Computed values

Na2TlInS4 (space group P2/m)
functional: DFT-r2SCAN
magnetization M: 0.00 Bohr magnetons per atom

tetragonal Ba₃CrO₅ (space group I4/mcm)
functional: r²SCAN+U
magnetization M: 0.00 Bohr magnetons per atom

triclinic Ca₁₁MgGa₈Al₃Si₁₂AsN₃₆ (space group P1)
functional: DFT-r2SCAN
magnetization M: 0.00 Bohr magnetons per atom

hexagonal NiZn₃ (space group P6₃/mmc)
functional: DFT-r2SCAN
magnetization M: 0.00 Bohr magnetons per atom

BaLu2Se4 (space group Cmcm)
functional: DFT-r2SCAN
magnetization M: 0.00 Bohr magnetons per atom

monoclinic SrB₅C₂N₂H₃ (space group Cm)
functional: DFT-HSE06
magnetization M: 0.00 Bohr magnetons per atom

Hf4Sn2N3 (space group R-3m)
functional: DFT-r2SCAN
magnetization M: 0.00 Bohr magnetons per atom

monoclinic iron(III) niobate (space group C2/m)
functional: r²SCAN+U
magnetization M: 0.00 Bohr magnetons per atom

MgCdZn2Se4 (space group I-4)
functional: r²SCAN+rVV10
magnetization M: 0.00 Bohr magnetons per atom

CsGaTi2O6 (space group Immm)
functional: r²SCAN+rVV10
magnetization M: 0.00 Bohr magnetons per atom

tetragonal RuIr₂Al₂Si (space group P4mm)
functional: DFT-PBEsol
magnetization M: 0.00 Bohr magnetons per atom

orthorhombic Sc₃RuBr₄ (space group Pnma)
functional: r²SCAN+rVV10
magnetization M: 0.00 Bohr magnetons per atom

Na6SrBr8 (space group Fm-3m)
functional: r²SCAN+rVV10
magnetization M: 0.00 Bohr magnetons per atom

triclinic AgTaF₈ (space group P-1)
functional: r²SCAN+rVV10
magnetization M: 0.00 Bohr magnetons per atom

rhombohedral Nb₉Ga₄C₈ (space group R-3m)
functional: DFT-r2SCAN
magnetization M: 0.00 Bohr magnetons per atom

trigonal ScAl₃N₄ (space group P3m1)
functional: DFT-HSE06
magnetization M: 0.00 Bohr magnetons per atom

trigonal Ba₂GeSe₃ (space group P3₁)
functional: DFT-r2SCAN
magnetization M: 0.00 Bohr magnetons per atom

trigonal Th₃Be₂GaSi₄ (space group P-3m1)
functional: DFT-r2SCAN
magnetization M: 0.00 Bohr magnetons per atom

Al2Ge3O9 (space group P321)
functional: DFT-r2SCAN
magnetization M: 0.00 Bohr magnetons per atom

rhombohedral ScZr₃Fe₂Al₆ (space group R3m)
functional: DFT-r2SCAN
magnetization M: 0.23 Bohr magnetons per atom

cubic Fe₁₂Co₉Ge₂C₆ (space group Fm-3m)
functional: DFT-PBEsol
magnetization M: 0.34 Bohr magnetons per atom

tetragonal LiZn₂AlTe₄ (space group I-42m)
functional: DFT-r2SCAN
magnetization M: 0.00 Bohr magnetons per atom

monoclinic Bi₂CdO₄ (space group P2₁/c)
functional: r²SCAN+rVV10
magnetization M: 0.00 Bohr magnetons per atom

monoclinic PbPtI₆ (space group C2/c)
functional: r²SCAN+rVV10
magnetization M: 0.00 Bohr magnetons per atom